Simulation summary

formula & space group & system & method & result \\
\hline
Mg$_7$Si$_8$O$_{22}$(O$_2$) & C2/m, monoclinic & at a temperature of 600 K & r2SCAN meta-GGA & κ$_L$ along a 1.8 W m-1 K-1; lattice thermal conductivity along the b axis 2.3 W m-1 K-1; κ$_L$ along c 4.3 W m-1 K-1 \\
Ca$_2$PdF$_6$ & Cmce, orthorhombic & at a temperature of 600 K & r2SCAN meta-GGA & lattice heat conductivity 2.2 W m-1 K-1; phonon thermal conductivity of the isotopically pure crystal 2.2 W m-1 K-1; phonon thermal conductivity κ$_{ph}$ in grains of size 100 nm 1.9 W m-1 K-1; lattice heat diffusivity 0.73 mm²/s; constant-volume volumetric heat capacity ρc_v 2.96 MJ/(m³ K); C$_v$-weighted anharmonic phonon linewidth as % of frequency 6.7 \\